With DFT-PBEsol, we obtain for a coherent epitaxial V film on Pt(111) (remark: the same calculation in r2SCAN+rVV10 missed its lab check on wetting) a ΔE per atom for adding monolayer 1 from unstrained bulk metal (< 0 for wetting) of 0.01 eV, an incremental formation energy per atom of layer 2 vs. unstrained bulk metal of -0.19 eV, an incremental formation energy per atom of layer 3 vs. unstrained bulk metal of 0.08 eV, a first-monolayer wetting energy per unit area relative to the bulk metal (negative = wetting) of 0.03 J m-2 and a subsurface burial energy of the first monolayer, per atom (negative if burial is favored) of -1.48 eV. With DFT-PBEsol, we obtain for a coherent epitaxial Mg film on Ta(100) (remark: the same calculation in r2SCAN+rVV10 missed its lab check on wetting) a ΔE per atom for adding monolayer 1 from unstrained bulk metal (< 0 for wetting) of -0.78 eV, an incremental formation energy per atom of layer 2 vs. unstrained bulk metal of 0.01 eV, an incremental formation energy per atom of layer 3 vs. unstrained bulk metal of 0.01 eV, a first-monolayer wetting energy per unit area relative to the bulk metal (negative = wetting) of -1.16 J m-2, a binding energy per atom of the first monolayer relative to free atoms (positive = bound) of 2.50 eV and a subsurface burial energy of the first monolayer, per atom (negative if burial is favored) of 2.67 eV. Calculations on a coherent epitaxial W film on Ag(100) with rev-vdW-DF2 (remark: the same calculation in r2SCAN+rVV10 missed its lab check on wetting) yield a ΔE per atom for adding monolayer 1 from unstrained bulk metal (< 0 for wetting) of 2.66 eV, an incremental formation energy per atom of layer 2 vs. unstrained bulk metal of 0.02 eV, a first-monolayer wetting energy per unit area relative to the bulk metal (negative = wetting) of 5.06 J m-2, a binding energy per atom of the first monolayer relative to free atoms (positive = bound) of 6.07 eV and a subsurface burial energy of the first monolayer, per atom (negative if burial is favored) of -0.87 eV.